Simulation summary

wurtzite AlN, S-Mg pair (S_N–Mg_Al), charge +1, spin 1/2, about Cs symmetry, nucleus: Mg with 4 N at 1.97 to 2.41 Å and 1 S at 2.35 Å, part of the defect, 2.12 Å from the atom with the most spin by HSE06 => e²qQ/h for ²⁵Mg -19.3 MHz, EFG asymmetry parameter η 0.31, N↑ − N↓ in the atom's Voronoi cell 0.028 electrons, site-projected net spin of s character (PAW sphere) -0.001 electrons, p-orbital spin population in the atom's PAW sphere 0.008 electrons, N_d↑ − N_d↓ in the atom's PAW sphere 0.005 electrons
MgO in Fm-3m, Li on Mg's site next to N on O's site, charge +3, spin 1/2, about Cs symmetry, nucleus: Mg with 6 O at 2.03 to 2.42 Å, 3.23 Å from the atom with the most spin, mean of 2 alike by HSE06 => e²qQ/h for ²⁵Mg 8.15 MHz, EFG asymmetry parameter η 0.09, N↑ − N↓ in the atom's Voronoi cell 0.001 electrons